formula; space group; case; method; remark; electron affinity [eV]
Mo₃S₅Se; No. 8; two-dimensional (2D) nanosheet, 2 layers; LDA; doubtful; 4.44